Computed values

HSE06-D3(BJ)//r2SCAN+rVV10 predicts that the etch step (*O)3SiF + HF(g) + NH3(g) → (*O)2SiF2 + *OH + NH3(g) (HF breaking the Si-O back bond, with NH3 as the proton's relay) on α-cristobalite SiO2(101) with a surface NH2 density of 4.9 nm⁻² (1.63 nm² surface cell) (remark: not checked against measurements; the surface is metastable, as it has a lower form) has a total adsorption energy of the two co-adsorbed reactants (negative for exothermic adsorption) of -1.19 eV, a net energy change from isolated reactants to isolated products of 0.14 eV, a ΔEr for the most favorable site identified (isolated reactants → isolated products) of -0.37 eV and an adsorbed product complex energy with respect to the isolated reactants of -0.25 eV.
ωB97M-V//r2SCAN+rVV10 gives the etch step (*Ge)2(*GeH)Ge(SH) + H2O(g) + H2O(g) → (*Ge)(*GeH)Ge(OH)(SH) + *GeH + H2O(g) (H2O breaking the Ge-Ge back bond, with a second H2O as the proton's relay) on SH/H-terminated Ge(100)-(2×1), one SH and one H per dimer, with the SH groups all on one side of the row (initial geometry of the site Ge: Ge–S 2.26 Å, Ge–Ge 2.45, 2.46 and 2.50 Å, 1.28 nm² in-plane cell) (remark: not checked against measurements) a total adsorption energy of both molecules before reaction, negative if bound of -0.97 eV, an energy of reaction between the separated reactants and the separated products of 0.75 eV, an E_rxn at the best site found, isolated reactants to isolated products of 0.52 eV and a final-state energy before desorption, relative to the separated reactants of 0.19 eV.
RPBE//r2SCAN+rVV10 gives the etch step (*N)3SiF + HF(g) + NH3(g) → (*N)2SiF2 + *NH + NH3(g) (HF breaking the Si-N back bond, with NH3 as the proton's relay) on amorphous Si3N4 with surface concentrations [F] = 4.3 nm⁻² and [NH] = 4.3 nm⁻² (at the Si atom initially bonded to one F (1.58 Å) and three N (1.73, 1.77, 1.80 Å), 1.80 Å bond cleaved, 1.16 nm² surface cell) (remark: not checked against measurements; one patch of a glass that a learned potential made; one site of one small amorphous model; the surface is metastable, as it has a lower form) a total adsorption energy of the two co-adsorbed reactants (negative for exothermic adsorption) of -0.74 eV.
rev-vdW-DF2//r2SCAN+rVV10 gives the etch step *GaCl + *N + HF(g) + HF(g) → *GaCl-F + *N-H + HF(g), where F is shared with Ga and Ga (HF splitting its H-F bond over GaCl and N, with a second HF as the proton's relay) on (0001) surface of GaN with an Cl : top-Ga ratio of 3 : 4 (N site with initial N–Ga bond lengths of 1.93, 1.94, 1.95 and 1.98 Å, cell area 1.05 nm²) (remark: not checked against measurements; other bonds change too; the polar slab has an unscreened field) a total adsorption energy of both molecules before reaction, negative if bound of -0.72 eV and an E_rxn at the best site found, isolated reactants to isolated products of 0.63 eV.
RPBE//r2SCAN+rVV10 predicts that the etch step *ZnF + *O + HF(g) + H2O(g) → *ZnF-F + *O-H + H2O(g), where F is shared with Zn and Zn (HF splitting its H-F bond over ZnF and O, with H2O as the proton's relay) on fluorinated wurtzite ZnO(10-10) at an F density of 11.9 per square nanometre (before the step the site Zn has bonds of 1.88, 1.93 and 1.99 (to O) and 2.05 Å (to F), 1.34 nm² slab cell) (remark: not checked against measurements; the surface is metastable, as it has a lower form) has a total adsorption energy of the two co-adsorbed reactants (negative for exothermic adsorption) of -0.30 eV, a net energy change from isolated reactants to isolated products of -0.11 eV, an adsorbed product complex energy with respect to the isolated reactants of -0.57 eV and a desorption energy of the gas-phase product of 0.45 eV.
r2SCAN+rVV10 gives the etch step (*C)2Si(OH)2 + H2O(g) + H2O(g) → (*C)Si(OH)3 + *CH + H2O(g) (H2O breaking the Si-C back bond, with a second H2O as the proton's relay; once the site has reacted with 1 H2O) on 4H-SiC(0001) slab whose top-layer Si atoms are each capped with a single H (0.98 nm² surface cell) (remark: not checked against measurements; on the hexagonally stacked one of this polytype's two terraces) a total adsorption energy of the two co-adsorbed reactants (negative for exothermic adsorption) of -1.02 eV, a net energy change from isolated reactants to isolated products of -0.58 eV, an adsorbed product complex energy with respect to the isolated reactants of -1.09 eV and a desorption energy of the gas-phase product of 0.51 eV.
RPBE//r2SCAN+rVV10 gives the etch step *AlF + *O + HF(g) + HF(g) → *AlF-F + *O-H + HF(g) (HF splitting its H-F bond over AlF and O, with a second HF as the proton's relay) on a-Al2O3 with a surface fluorine concentration of 7.2 at./nm² (at a site with one Al, initially bonded to F at 1.78 Å and to O at 1.80, 1.88, 1.88 and 1.88 Å, 1.11 nm² cell) (remark: not checked against measurements; one patch of a glass that a learned potential made; one site of one small amorphous model; the surface is metastable, as it has a lower form) a total adsorption energy of the two co-adsorbed reactants (negative for exothermic adsorption) of -1.37 eV, a net energy change from isolated reactants to isolated products of -0.82 eV and an adsorbed product complex energy with respect to the isolated reactants of -1.21 eV.
HSE06-D3(BJ)//r2SCAN+rVV10 gives the etch step *Ga + *OH + HCl(g) + H2O(g) → *Ga-Cl + H2O(g) + H2O(g) (HCl turning OH into H2O, with H2O as the proton's relay) on hydroxylated β-Ga2O3(010) (5.8 nm⁻² terminal OH, 5.8 nm⁻² bridging OH) (1.37 nm² surface cell) (remark: not checked against measurements) a total adsorption energy of the two co-adsorbed reactants (negative for exothermic adsorption) of -1.15 eV, a net energy change from isolated reactants to isolated products of -0.07 eV, a ΔEr for the most favorable site identified (isolated reactants → isolated products) of -0.70 eV and an adsorbed product complex energy with respect to the isolated reactants of -1.94 eV.
RPBE//r2SCAN+rVV10 gives the etch step (*N)(*O)2SiF + HF(g) + H2O(g) → (*N)(*O)SiF2 + *OH + H2O(g) (HF breaking the Si-O back bond, with H2O as the proton's relay) on a-Si2N2O with coverages of 1.7 nm⁻² for NH2, 3.4 nm⁻² for OH and 3.4 nm⁻² for NH (at the Si initially bonded to F (1.59 Å), O (1.62 Å), O (1.62 Å) and N (1.70 Å), breaking its 1.62 Å bond, 1.18 nm² cell) (remark: not checked against measurements; one patch of a glass that a learned potential made; one site of one small amorphous model; the surface is metastable, as it has a lower form) a total adsorption energy of the two co-adsorbed reactants (negative for exothermic adsorption) of -0.78 eV and a ΔEr for the most favorable site identified (isolated reactants → isolated products) of -0.04 eV.
HSE06-D3(BJ)//r2SCAN+rVV10 with a ωB97M-V cluster correction predicts that the etch step (*Ge)(*Si)Si(OH)2 + H2O(g) + H2O(g) → (*Ge)Si(OH)3 + *SiH + H2O(g) (H2O breaking the Si-Si back bond, with a second H2O as the proton's relay; once the site has reacted with 1 H2O) on dimerized Si0.5Ge0.5(100)-(2×1) with all dimer atoms singly capped by hydrogen (at the Si initially bonded to O at 1.64 and 1.65 Å, Si at 2.36 Å and Ge at 2.41 Å, breaking its 2.36 Å bond, 1.22 nm² cell) (remark: not checked against measurements; one random arrangement of the alloy) has a total adsorption energy of the two co-adsorbed reactants (negative for exothermic adsorption) of -0.96 eV.
HSE06-D3(BJ)//r2SCAN+rVV10 with a ωB97M-V cluster correction gives the etch step (*Si)(*SiH)2SiH + H2O(g) + H2O(g) → (*SiH)2SiH(OH) + *SiH + H2O(g) (H2O breaking the Si-Si back bond, with a second H2O as the proton's relay) on Si(110) surface with each topmost Si atom bonded to one H atom (1.25 nm² surface cell) (remark: not checked against measurements) a total adsorption energy of the two co-adsorbed reactants (negative for exothermic adsorption) of -0.50 eV, a net energy change from isolated reactants to isolated products of -0.21 eV, an adsorbed product complex energy with respect to the isolated reactants of -0.54 eV and a desorption energy of the gas-phase product of 0.33 eV.